Relaxed structures from a DFT study of a 6-layer stack of BN in Ab Bc Ab Ca Bc Ca stacking; sites lettered from the bottom, anions in capitals

They can include metastable forms, forms that only their symmetry keeps from distorting, and reference structures, such as a clean host or a free molecule. Many lattices were held, and may come from another functional.

A free-standing sheet (6 B and 6 N atoms), relaxed in r2SCAN+rVV10:
12
Lattice="2.1632 -1.2489 0 2.1632 1.2489 0 0 0 30" pbc="T T F"
N 0 0 6.831
B 1.442 0 6.832
N 1.442 0 10.108
B 2.884 0 10.108
N 0 0 13.371
B 1.442 0 13.37
B 0 0 16.631
N 2.884 0 16.632
N 1.442 0 19.892
B 2.884 0 19.892
B 0 0 23.166
N 2.884 0 23.167

A free-standing sheet (6 B and 6 N atoms), relaxed in rev-vdW-DF2:
12
Lattice="2.1726 -1.2544 0 2.1726 1.2544 0 0 0 30" pbc="T T F"
N 0 0 6.838
B 1.448 0 6.839
N 1.448 0 10.11
B 2.897 0 10.111
N 0 0 13.372
B 1.448 0 13.371
B 0 0 16.631
N 2.897 0 16.632
N 1.448 0 19.89
B 2.897 0 19.89
B 0 0 23.158
N 2.897 0 23.159

A free-standing sheet (6 B and 6 N atoms), relaxed in optB86b-vdW:
12
Lattice="2.1739 -1.2551 0 2.1739 1.2551 0 0 0 30" pbc="T T F"
N 0 0 6.869
B 1.449 0 6.87
N 1.449 0 10.127
B 2.899 0 10.128
N 0 0 13.377
B 1.449 0 13.376
B 0 0 16.625
N 2.899 0 16.626
N 1.449 0 19.873
B 2.899 0 19.873
B 0 0 23.128
N 2.899 0 23.128

A free-standing sheet (6 B and 6 N atoms), relaxed in LDA:
12
Lattice="2.156 -1.2447 0 2.156 1.2447 0 0 0 30" pbc="T T F"
N 0 0 6.925
B 1.437 0 6.927
N 1.437 0 10.153
B 2.875 0 10.153
N 0 0 13.385
B 1.437 0 13.384
B 0 0 16.618
N 2.875 0 16.619
N 1.437 0 19.847
B 2.875 0 19.847
B 0 0 23.071
N 2.875 0 23.072
